DFT results

crystal; case; method; remark; result
the transition state for diffusion of H into the Ru/Si-terminated CsCl-type RuSi(110) surface; 1.4 H atoms/nm², between its most stable site on the surface and that up to 2.15 Å deep; rev-vdW-DF2; -; "vertical offset of H above the highest atoms of the clean substrate -0.01 Å; r(H–nearest Si) 1.83 Å; r(H–nearest Ru) 1.92 Å; net Bader charge of H -0.36 e"
subsurface interstitial H under the Si-terminated TaSi2(10-12) surface; 1.0 H atoms/nm², most stable site 2.15 to 4.3 Å deep; rev-vdW-DF2; -; "vertical offset of H above the highest atoms of the clean substrate -3.49 Å; r(H–nearest Si) 1.90 Å; r(H–nearest Ta) 1.91 Å; net Bader charge of H -0.52 e"
H in place of one Al atom in the top plane of the Al-terminated θ-CuAl2(001) surface; H sits at the side of the vacancy, whose formation is included; rev-vdW-DF2; metastable, as the impurity lies lower away from the site; "vertical offset of H above the highest atoms of the clean substrate 1.08 Å; H displacement from the ideal lattice site 2.17 Å; r(H–nearest Al) 1.74 Å; net Bader charge of H -0.78 e; Δr_max (host atoms) 0.43 Å"
subsurface H interstitial at the Si-terminated C54 TiSi2(111) surface; axes a < b < c, 1.5 H atoms/nm², most stable site 2.15 to 4.3 Å deep; rev-vdW-DF2; the clean surface is partly reconstructed; "vertical offset of H above the highest atoms of the clean substrate -3.60 Å; r(H–nearest Si) 1.79 Å; r(H–nearest Ti) 1.87 Å; net Bader charge of H -0.59 e"
hydrogen atom adsorbed on the (111) surface of iridium; 1.7 H atoms/nm², most stable site; rev-vdW-DF2; -; "vertical offset of H above the highest atoms of the clean substrate 1.69 Å; r(H–nearest Ir) 1.61 Å; net Bader charge of H -0.02 e"
atomic H on the Ru(0001) surface; 1.7 H atoms/nm², most stable site; rev-vdW-DF2; -; "vertical offset of H above the highest atoms of the clean substrate 1.09 Å; r(H–nearest Ru) 1.91 Å; net Bader charge of H -0.24 e"
H at a subsurface interstitial site of Si-terminated CoSi2(111); the most weakly bound atom of an adsorbed layer of 10.1 H atoms/nm² (5 per cell), with the others left on the surface, most stable site up to 2.58 Å deep; rev-vdW-DF2; -; "vertical offset of H above the highest atoms of the clean substrate -2.79 Å; r(H–nearest Co) 1.47 Å; distance from H to its nearest H neighbor in the adlayer 4.28 Å; net Bader charge of H -0.25 e"
transition state for H diffusion into Si-terminated IrSi(011); axes b < a < c, the most weakly bound atom of an adsorbed layer of 10.2 H atoms/nm² (8 per cell), with the others left on the surface, between its most stable site up to 2.15 Å deep and that 2.15 to 4.3 Å deep; rev-vdW-DF2; a whole plane shifted sideways, so it may depend on the slab's size; "vertical offset of H above the highest atoms of the clean substrate -3.74 Å; r(H–nearest Si) 1.71 Å; r(H–nearest Ir) 1.71 Å; distance from H to its nearest H neighbor in the adlayer 4.63 Å; net Bader charge of H -0.32 e"